Simulation summary

triclinic Mn5SiO12 in P-1, No. 2 | r2SCAN+U | volumetric mass density 5.08 g/cm3 | energy above the convex hull of competing phases 29 meV per atom
orthorhombic V4O9(OH) in Aem2, No. 39 | r2SCAN+U | volumetric mass density 3.38 g/cm3
rhombohedral dibismuth triselenide in R-3m, No. 166 | r2SCAN+rVV10 | volumetric mass density 7.48 g/cm3 | energy above the convex hull of competing phases -72 meV per atom | crystal binding energy relative to isolated atoms 3.08 eV/atom [lab value: density = 7.51 g/cm³ (298 K), cohesive energy = 2.62 eV per atom (heats of formation)]
tetragonal NbCrCo2 in I4/mmm, No. 139 | DFT-r2SCAN | volumetric mass density 8.27 g/cm3 | energy above the convex hull of competing phases 28 meV per atom | crystal binding energy relative to isolated atoms 4.88 eV/atom | D(EF) 0.59 per eV per atom
triclinic Y2Zr5O10N2 in P-1, No. 2 | DFT-r2SCAN | volumetric mass density 5.65 g/cm3 | energy above the convex hull of competing phases 20 meV per atom | crystal binding energy relative to isolated atoms 7.36 eV/atom
triclinic AgBi2Te4 in P1, No. 1 | r2SCAN+rVV10 | volumetric mass density 7.77 g/cm3 | energy above the convex hull of competing phases 14 meV per atom | crystal binding energy relative to isolated atoms 2.81 eV/atom | D(EF) 0.11 per eV per atom
monoclinic Sb2SiSe5 in C2/m, No. 12 | r2SCAN+rVV10 | volumetric mass density 5.00 g/cm3 | energy above the convex hull of competing phases 28 meV per atom | crystal binding energy relative to isolated atoms 3.33 eV/atom
monoclinic AlRhTiO5 in P2/c, No. 13, without spin polarization | r2SCAN+U | volumetric mass density 5.46 g/cm3
monoclinic Ag2S2O5 in C2, No. 5 | r2SCAN+rVV10 | volumetric mass density 4.64 g/cm3 | energy above the convex hull of competing phases 64 meV per atom | crystal binding energy relative to isolated atoms 3.90 eV/atom
monoclinic Sc4Si3 in P2_1/c, No. 14 | DFT-r2SCAN | volumetric mass density 3.28 g/cm3 | energy above the convex hull of competing phases 35 meV per atom | crystal binding energy relative to isolated atoms 5.10 eV/atom | D(EF) 0.79 per eV per atom
monoclinic Co2In2ZrTeO10 in P2_1/c, No. 14 | r2SCAN+U+rVV10 | volumetric mass density 6.59 g/cm3
orthorhombic BeP2S6 in Fdd2, No. 43 | DFT-r2SCAN | volumetric mass density 2.30 g/cm3 | energy above the convex hull of competing phases 15 meV per atom | crystal binding energy relative to isolated atoms 3.57 eV/atom
SrGe4 in R-3m | r2SCAN+rVV10 | volumetric mass density 5.19 g/cm3 | energy above the convex hull of competing phases 31 meV per atom | crystal binding energy relative to isolated atoms 3.96 eV/atom
orthorhombic Mg3BiAs2P in Pmmm, No. 47 | r2SCAN+rVV10 | volumetric mass density 5.02 g/cm3 | energy above the convex hull of competing phases 162 meV per atom | crystal binding energy relative to isolated atoms 2.94 eV/atom | D(EF) 0.24 per eV per atom
CoInSn2 in Imma | DFT-r2SCAN | volumetric mass density 7.92 g/cm3 | energy above the convex hull of competing phases 81 meV per atom | crystal binding energy relative to isolated atoms 3.33 eV/atom | D(EF) 0.33 per eV per atom
triclinic PtWCl6 in P-1, No. 2 | r2SCAN+rVV10 | volumetric mass density 4.84 g/cm3 | energy above the convex hull of competing phases 100 meV per atom | crystal binding energy relative to isolated atoms 3.68 eV/atom
Ba2TaO5 in P-1 | DFT-r2SCAN | volumetric mass density 6.85 g/cm3 | energy above the convex hull of competing phases 20 meV per atom | crystal binding energy relative to isolated atoms 6.32 eV/atom
GaAlTeS in R3m | r2SCAN+rVV10 | volumetric mass density 4.11 g/cm3 | energy above the convex hull of competing phases 104 meV per atom | crystal binding energy relative to isolated atoms 3.72 eV/atom
triclinic LaAgRuO4 in P-1, No. 2 | DFT-r2SCAN | volumetric mass density 6.50 g/cm3 | energy above the convex hull of competing phases 127 meV per atom | crystal binding energy relative to isolated atoms 5.32 eV/atom
triclinic K3Na(SeS)(CO3) in P1, No. 1 | DFT-r2SCAN | volumetric mass density 2.49 g/cm3 | energy above the convex hull of competing phases 57 meV per atom | crystal binding energy relative to isolated atoms 4.06 eV/atom
monoclinic Y2Mn3P4 in C2/m, No. 12 | r2SCAN+rVV10 | volumetric mass density 4.29 g/cm3 | energy above the convex hull of competing phases 57 meV per atom | crystal binding energy relative to isolated atoms 4.80 eV/atom | D(EF) 0.08 per eV per atom
ZnSc2Se4 spinel | DFT-r2SCAN | volumetric mass density 4.70 g/cm3 | energy above the convex hull of competing phases 14 meV per atom | crystal binding energy relative to isolated atoms 4.44 eV/atom
triclinic Ag2Zn3SiAs4 in P1, No. 1 | r2SCAN+rVV10 | volumetric mass density 5.96 g/cm3 | energy above the convex hull of competing phases 63 meV per atom | crystal binding energy relative to isolated atoms 2.97 eV/atom | D(EF) 0.12 per eV per atom
tetragonal Cu2CrO5 in I4_1/a, No. 88 | r2SCAN+U | volumetric mass density 4.71 g/cm3 | energy above the convex hull of competing phases 64 meV per atom